According to HISS, a (100) slab of Co3Pt4Ni (space group #139) (slab thickness = 7.5 Å) has a magnetic moment of 1.2 μ_B/atom.